Calculated properties

Q: What does DFT-r2SCAN give for an O atom (bonded to 1 In, 1 Ga and 1 Zn; 3.01 Å from the defect) at interstitial H (charge -1; as H on metal; nearest metals Ga at 1.7 Å, Zn at 1.7 Å, Ga at 3.0 Å, In at 3.3 Å and Ga at 3.4 Å) in amorphous InGaZnO₄ (a-InGaZnO₄) (remark: such values missed their lab check; a learned potential made the glass; the structure isn't a minimum in HSE06; usually not the lowest form at this charge)?
A: The oxygen-17 quadrupolar coupling C_Q is 5.00 MHz and the quadrupolar asymmetry parameter η_Q is 0.28.

Task: estimate the RPBE ΔSCF on r²SCAN+rVV10 geometries result for a Cl atom (bonded to 3 Ru of the surface) of reacted MoOCl4 (split into Cl3MoO (on O and Ru) and Cl (on Ru)) on Ru(0001) with a quarter monolayer of atomic oxygen adsorbed at hcp hollows in a (2×2) arrangement (areal coverage of 0.99 per square nanometer) (remark: its lab check passed, but had no case like this; other products may be lower).
Answer: E_B(Cl 2p3/2) (E_F = 0, calibrated to one experimental line) 198.51 eV

Q: What does transition-state theory on ωB97M-V//r²SCAN+rVV10 give for the reaction O-H* + (O)2AlMe* → (O)3Al* + CH4 (later ligand exchange; following O-H* + AlMe3 → O-AlMe2* + CH4 and then O-H* + O-AlMe2* → (O)2AlMe* + CH4; the grafted Al is bonded to two O and one OH of the surface) on amorphous SiO₂ with an areal OH density of 4.1 groups/nm² (1.45 nm² surface cell) (remark: r2SCAN+rVV10 missed its lab check on barriers; one patch of a glass that a learned potential made)?
A: The log10 of k in 1/s for the activated step at a temperature of 100 °C is -2.0, the log10 of k in 1/s for the activated step at a temperature of 200 °C is 1.1, the log10 of k in 1/s for the activated step at a temperature of 300 °C is 3.0 and the log10 of k in 1/s for the activated step at a temperature of 400 °C is 4.4.

Task: estimate the r²SCAN+rVV10 result for a C atom (bonded to 3 F and C; one of 2 alike) of intact adsorbed hexafluoroacetylacetone (enol) on bare monoclinic HfO2(-111) (coverage 0.76 per nm²) (remark: at best metastable, as a reacted form is lower).
Answer: smallest bonded C–F distance 1.34 Å, length of the longest carbon–fluorine bond 1.35 Å, C–C bond length 1.55 Å and height above the topmost non-hydrogen atom of the adsorbate-free surface 2.1 Å

Q: What does rev-vdW-DF2//r²SCAN+rVV10 give for the etch step (*Si)2SiBr2 → the surface without it + SiBr2(g) (SiBr2 leaving; once the site has reacted with 1 HBr) on Si(111), with one Br on each top Si atom (1.15 nm² cell) (remark: r2SCAN+rVV10 missed its lab check on barriers; includes the strain of a crowded layer; other bonds change too)?
A: The ΔE‡ is 0.62 eV, the activation energy of the reverse reaction, measured from the adsorbed products is 0.65 eV and the overall energy barrier, desorption included (largest energy rise from any state to any later state) is 0.62 eV.